* amorphous SiO2 with 1.4 free OH per nm², one impact of a neutral 25 eV Ar atom, incident along the normal, on a line that passes 1.52 Å from O 3.6 Å below the top and 1.12 Å from O 6.3 Å below the top, slab at 0 K, depths below the host's highest atom, negative above it: r2SCAN molecular dynamics (remark: the total energy wasn't well conserved; one trajectory, not a mean; a learned potential made the glass) slab kinetic energy at 37.5 fs 1.63 eV, slab kinetic energy at 44.3 fs 3.55 eV, slab kinetic energy at 67.5 fs 8.01 eV, slab kinetic energy at 129 fs 9.16 eV, slab kinetic energy at 250.5 fs 6.08 eV, slab kinetic energy at 372 fs 4.56 eV
* fluorinated monoclinic HfO2(-111) with 18.3 × 10¹⁴ F atoms/cm², one impact of a neutral 15 eV Ar atom, incident along the normal, aimed at a point 0.1 Å from the middle of the widest gap between the top atoms, on a line that passes 1.73 Å from F 1.0 Å above the top and 1.85 Å from F 0.3 Å above the top, slab at 0 K, depths below the host's highest atom, negative above it: r2SCAN molecular dynamics (remark: the total energy wasn't well conserved; one trajectory, not a mean) slab kinetic energy at 51.5 fs 5.13 eV, slab kinetic energy at 64.5 fs 5.34 eV, slab kinetic energy at 77.5 fs 4.04 eV, slab kinetic energy at 90.4 fs 4.26 eV, slab kinetic energy at 103.3 fs 3.52 eV, slab kinetic energy at 144.5 fs 4.66 eV
* clean W(100), one impact of a neutral 25 eV He atom, incident at 90° to the surface plane, undeflected path 1.87 Å from one W and 1.94 Å from a second, both in the topmost layer, target temperature 0 K, depth increasing inward from the highest host atom: r2SCAN molecular dynamics (remark: one trajectory, not a mean) slab kinetic energy at 11.9 fs 0.56 eV, slab kinetic energy at 13.7 fs 1.56 eV, slab kinetic energy at 18.3 fs 1.98 eV, slab kinetic energy at 20.4 fs 1.97 eV, slab kinetic energy at 22.4 fs 1.90 eV, slab kinetic energy at 26.3 fs 1.74 eV
* clean Cu(111), one impact of a neutral 50 eV Ar atom, normal incidence, aimed 0.1 Å from the topmost Cu atom, impact parameters 0.10 Å to top-layer Cu and 1.36 Å to Cu lying 2.1 Å below the top, slab temperature 0 K, depth measured from the topmost host atom (negative above it): r2SCAN molecular dynamics (remark: one trajectory, not a mean) slab kinetic energy at 31.4 fs 33.60 eV, slab kinetic energy at 44.1 fs 34.39 eV, slab kinetic energy at 58.1 fs 23.90 eV, slab kinetic energy at 70.9 fs 25.95 eV, slab kinetic energy at 83.8 fs 22.89 eV, slab kinetic energy at 124.9 fs 13.52 eV